Within DFT (PBEsol), the band of the C-O stretch of CO bonded to Mo (the higher in wavenumber of 2 such; one mode per cell) at the reacting site after the step Mo(CO)6 → Mo(CO)5* + CO on hydroxylated monoclinic HfO2(-111) with terminal and bridging OH densities of 2.3 and 2.3 nm⁻² respectively (1.3 nm² cell) (remark: the product may have lower forms) is found to have a mean bond length ⟨r⟩ of the stretching bonds of 1.153 Å.

Within r²SCAN+rVV10, the band of the Si-O stretch of OH bonded to Si (one mode per cell) at the reacting site before the step O-H* + SiMe3(NMe2) → O-SiMe3* + HNMe2 on Si(100)-2×1 saturated with one OH and one H per dimer (OH groups aligned on one side of the row) (1.2 nm² cell) is found to have a mean bond length ⟨r⟩ of the stretching bonds of 1.667 Å and a longitudinal Cartesian force constant between the bonded atoms of 23.4 eV/Å².

The band of the antisymmetric C-H stretch of CH2 bonded to C and N (one mode per cell) at the reacting site after the step Hf(NEtMe)4 → Hf(NEtMe)3* + NEtMe* on bare beta-Si3N4 (0001) (1.5 nm² cell) was studied in rev-vdW-DF2 (remark: the product may have lower forms), where its mean bond length ⟨r⟩ of the stretching bonds equals 1.115 Å.

The band of the O-H stretch of OH bonded to Al (2 modes per cell) on AlN(0001) with OH and H2O coadsorbed in a 3:1 ratio and occupying all top-layer Al sites (1.0 nm² cell) was studied in r²SCAN+rVV10 (remark: the slab has an unscreened polarization field), where its mean bond length ⟨r⟩ of the stretching bonds equals 0.963 Å.